Calculated properties

[G₀W₀@r²SCAN + r²SCAN relaxation energies] ordered In₀.₁₂₅Al₀.₈₇₅N in No. 8, vanadium atom occupying an indium lattice site, ordered alloy (remark: less sure for a partly filled d or f shell; the host's gap may be too narrow; not converged with the cell's size; not checked against measurements): E(+1/+2) - E_VBM = 1.81 eV